Simulation summary

Compound & Symmetry & Case & Functional & Remark & Result & measured \\
\hline
B2 PdMg & - & (001) plane strained biaxially by +1% & DFT (LDA) & doubtful & Fermi velocity averaged over the Fermi surface 6.636 10⁵ m/s & - \\
L12 trinickel silicide & - & uniaxial ε_[111] = +1.6%, ε$_{⊥}$ = 0 & DFT-PBEsol & - & Fermi velocity averaged over the Fermi surface 1.648 10⁵ m/s; ħω_p (directional average) 1.807 eV; Drude plasma frequency for light polarized in the basal plane 1.816 eV; c-axis unscreened plasma energy 1.788 eV; ρ$_{0λ}$ averaged over transport directions 24.88 10⁻¹⁶ Ω m²; resistivity–mean free path product in the basal plane 24.48 10⁻¹⁶ Ω m² & - \\
L12 Ni$_{3}$Ge & - & uniaxial [111] strain of +2.4% & DFT (LDA) & - & Fermi velocity averaged over the Fermi surface 1.632 10⁵ m/s & - \\
trigonal Ga$_{2}$Ni & P$\bar{3}$m1 & in the NiAl$_{2}$ lattice & RPBE & doubtful & Fermi velocity averaged over the Fermi surface 6.132 10⁵ m/s & - \\
cubic Pb$_{3}$Ca & Pm$\bar{3}$m & - & DFT (LDA) & doubtful & Fermi velocity averaged over the Fermi surface 5.596 10⁵ m/s & - \\
CsCl-type RuZr & - & (001) plane strained biaxially by +1.5% & DFT-PBEsol & doubtful & Fermi velocity averaged over the Fermi surface 5.987 10⁵ m/s & - \\
orthorhombic SnSr & Cmcm & - & LAK & doubtful & Fermi velocity averaged over the Fermi surface 3.645 10⁵ m/s & - \\
metallic silver (Ag) & - & - & DFT-PBE & - & Fermi velocity averaged over the Fermi surface 14.19 10⁵ m/s; ħω_p (directional average) 9.236 eV; ρ$_{0λ}$ averaged over transport directions 8.341 10⁻¹⁶ Ω m² & plasma energy = 9.17 eV (Drude fit to measured dielectric function) \\